Calculated properties

RPBE predicts that Sn substituting for Au at the Σ7 (321)[-111] symmetric tilt grain boundary in fcc Au (one Sn atom per 0.32 nm² of boundary, pulled along its normal at 0 K with the lateral lattice held, 44-site bicrystal 5.1 Å across at its narrowest with boundaries 12 Å apart, strain counted from the clean bicrystal's length, tension positive) has a normal stress at 0% strain of -1.4 GPa, a normal stress at 3% strain of 2.2 GPa, a normal stress at 6% strain of 4.2 GPa, a normal stress at 9% strain of 5.5 GPa, a normal stress at 9.75% strain of 5.0 GPa and a normal stress at 10.5% strain of 5.1 GPa.
DD-RSH-CAM predicts that an interstitial Fe atom in rhombohedral BaTiO3 (remark: a lower state may be missing; a charge may not be stable; this method missed its lab check on levels) has an E_ZPL (hole capture, initial charge +2) of 2.61 eV, a relaxation energy E_rel (hole capture, initial charge +2) of 1.65 eV, a mean phonon energy ħω for hole capture at q = +2 of 65 meV, a lower bound on the electron–phonon coupling strength (Huang–Rhys S) for hole capture at defect charge +2 of 25.5, a classical barrier height Eb for nonradiative h⁺ capture at q = +2 of 0.14 eV and a vertical emission energy for radiative hole capture by the +2 state of 0.96 eV.
TASK predicts that Zn on Al's site near the interface of amorphous Al2O3 on amorphous InGaZnO4 (5.0 Å into the amorphous Al2O3 from interface 1, at a site bonded to 5 O) (remark: one site in one model; one charge is only metastable; the glass itself may hold the carrier; the same calculation in HSE06 missed its lab check) has a (+1/0) charge transition level above the a-InGaZnO4 VBM of -0.22 eV.
r2SCAN ΔSCF on r2SCAN+rVV10 geometries predicts that a C atom (in C3H9OSi; bonded to 3 H and Si; one of 2 alike) of reacted SiMe3(OMe) (split into C3H9OSi (on Al and O) and CH3 (on Al)) on clean α-Al2O3(0001) surface (coverage 0.73 × 10¹⁴ cm⁻²) (remark: not checked against measurements; other products may be lower) has a C 1s binding energy shift with respect to C bonded to 3 H and Si in gaseous methoxytrimethylsilane of -0.40 eV.
DD-RSH-CAM predicts that H on As's site in luzonite Ga3AlAs4 [P-43m] (an ordered alloy) has an E(+2/0) - E_VBM of 0.63 eV, an E_CBM - E(+2/0) of 1.26 eV, an E(0/−2) - E_VBM of 1.29 eV and an E_CBM - E(0/−2) of 0.60 eV.
r2SCAN predicts that Os interstitial migration in molybdenum silicide MoSi2 [I4/mmm, No. 139] (remark: not checked against measurements) has a migration barrier within the (001) plane of 2.12 eV and an activation energy for migration in three dimensions of 2.72 eV.
PBEsol on HSE06 geometries predicts that a defect pair of Y replacing Hf and Al replacing Hf in ordered Hf0.5Zr0.5O2 [Pc, No. 7] (polar orthorhombic phase, Hf and Zr in alternate (001) planes, charge -1, spin 1/2, about C1 symmetry, nucleus: Zr with 7 O at 2.06 to 2.33 Å, 3.62 Å from the atom with the most spin) (remark: this charge is never the stable one; the isotropic part lacks core polarization) has a ⁹¹Zr dipolar hyperfine term T (A∥ = a_iso + 2T) of -0.55 MHz.
HSE06 ΔSCF on r2SCAN geometries gives the O atom (of those within 4 Å) whose 1s level changes most at an O vacancy holding one H (charge -1; with two electrons trapped on metals) in reduced-density amorphous InGaZnO4 (ρ = 4.75 g cm⁻³) (remark: not checked against measurements; a learned potential made the glass; without the cell's charged background, about 0.2 eV higher per unit of positive charge; most sites may ionize in a larger cell; some sites aren't minima in HSE06; some sites include a lasting rearrangement of the glass; most sites are probably less stable than at charge +1) an average O 1s binding energy shift of 26 sites with respect to the O average in the defect-free film of -0.68 eV, an O 1s binding energy minus its mean over O atoms in the defect-free film, lowest of 26 sites of -1.50 eV, a maximum ΔEB(O 1s) over 26 sites, referenced to the mean for O in the defect-free film of 0.22 eV, an average O 1s BE shift for the 3 sites with 2 In and 1 Ga nearest neighbors (vs. the O mean in the defect-free film) of -0.42 eV and a mean shift in O 1s core-electron binding energy (ΔCEBE) across the 3 sites whose first coordination shell is 2 In, 1 Ga and 1 Zn, measured from the O average in the defect-free film of -0.52 eV.
binary-encounter-Bethe (BEB) theory on G0W0 levels//ωB97X-D3(BJ) predicts that gaseous AlH2(nBu) (name: butyldihydridoaluminium) (remark: this method missed its lab check) has a peak total electron-impact ionisation cross-section of 15.8 Å².
r2SCAN gives a defect pair of a missing O atom and Mg replacing Cu in cuprite (Cu2O) (q = -1) (remark: such values missed their lab check, which had only other elements) an initial-state ΔEB(Cu 2p), defective minus perfect crystal, for a single atom 3.3 Å from the defect centre (lower signed value of 2 site types there) of -1.02 eV, a Cu 2p BE(defective) − BE(pristine), initial state only, single atom, higher-valued of 2 kinds of site at 3.3 Å from the defect centre of -0.49 eV, a Cu 2p binding energy shift relative to defect-free bulk in the initial-state approximation (single atom 3.4 Å from the defect centre) of -0.33 eV, a Cu 2p binding energy shift relative to defect-free bulk in the initial-state approximation (single atom 3.6 Å from the defect centre) of -0.54 eV and a Cu 2p binding energy shift relative to defect-free bulk in the initial-state approximation (single atom 5.1 Å from the defect centre) of -0.52 eV.
HSE06 + a hydrogenic model with r2SCAN's band mass gives Er replacing Mg in ordered Mg0.125Zn0.875Se [F-43m, No. 216] (alloy with an ordered atomic arrangement) (remark: the host's gap may be too narrow; this method missed its lab check; 4f levels left out) an E(+1/0) - E_VBM of 2.47 eV and an E_CBM - E(+1/0) of 0.02 eV.
RPBE ΔSCF on r2SCAN+rVV10 geometries predicts that a C atom (in C9H15Pt; bonded to H, 2 C and Pt, and to Ir of the surface) of the adsorbed product of the step Pt(MeCp)Me3 → C9H15Pt* + H* (Pt(MeCp)Me3 dissociates at a C-H bond of the ring's methyl) on Ir(111)-(2×2) with 0.25 ML of O in fcc sites (coverage 0.98 × 10¹⁴ cm⁻²) (remark: not checked against measurements; the product may have lower forms) has a core-level C 1s binding-energy shift (relative to C bonded to H, 2 C and Pt in gaseous Pt(MeCp)Me3, C-C 1.43 Å, C-Pt 2.33 Å, after adding the adsorbate-free surface's work function) of -0.10 eV.
PBE0-D3(BJ) on r2SCAN+rVV10 geometries predicts that one Kr atom in amorphous Ga2O3 (at one cell's bottleneck, in a ring of 6 Ga and 6 O atoms, centred 1.16 Å from the nearest atom of the undisturbed glass, closest contact Kr to O 2.64 Å) (remark: not checked against measurements; a learned potential made the glass; bonds of the glass change; a lower path may be missing) has a permeation barrier (highest point on the lowest-barrier path through the glass, relative to the free gas) of 5.69 eV and a diffusion barrier (highest point on the lowest-barrier path through the glass, relative to the lowest-energy site) of 5.17 eV.
r2SCAN ΔSCF on HSE06 geometries predicts that a Si atom (bonded to 3 O at 1.63 to 1.65 Å and 1 Si at 2.47 Å; 1.4 Å from the defect's centre; 5.9 Å into the amorphous SiO2 from the other interface) at an O vacancy (charge 0; 5.6 Å into the amorphous SiO2 from the interface) in a stack of film of SiO2 on (001) Si0.5Ge0.5 fully strained to Si (remark: atoms' shifts narrowly missed their lab check; one small model of the interface; the alloy is an ordered stand-in; the frozen core made Si's shifts 12% too large in test molecules) has a Si 2p BE shift vs. the same atom without the defect of -0.63 eV.
r2SCAN predicts that Ni diffusion via vacancies in intermetallic RuTi [Pm-3m, No. 221] (on the Ti sublattice, in a pair with one Ti vacancy) has a Bader charge of Ni in the lowest-energy configuration of -0.02 e, a local magnetic moment on Ni in the most stable configuration of 1.14 μB, a relaxation volume in the lowest-energy state of -9.9 Å^3, a shortest Ni-Ru distance in the lowest-energy state of 2.64 Å and a shortest Ni-Ti distance in the lowest-energy state of 2.95 Å.
r2SCAN predicts that B interstitial in a-Ta4N (relaxed from the largest voids, site-averaged) (remark: this method missed its lab check; a learned potential made the glass; single hops understate the barrier to diffusion) has a lowest barrier for a single hop of 1.75 eV and a solution energy at the transition state of the lowest-barrier hop (bulk B reference) of 0.45 eV.